DFT results

[r2SCAN ΔSCF] amorphous InGaZnO4 of low density (5.24 g/cm³), O atom (of a hydroxyl; neighbours In at 2.18 Å (which has 3 O), In at 2.38 Å (6 O), In at 2.42 Å (5 O); H at 0.969 Å; 0.97 Å from the defect) at interstitial H (charge -1; as a hydroxyl; nearest metals Ga at 2.6 Å, In at 2.7 Å, In at 2.7 Å, In at 2.9 Å and Zn at 3.0 Å) (remark: a learned potential made the glass; metals trap two of the electrons, and in HSE06 such forms are almost never as stable as charge +1; includes a lasting rearrangement of the glass; without the cell's charged background, about 0.2 eV higher per unit of positive charge): oxygen 1s core-level binding energy minus its mean value in the film without defects = 0.96 eV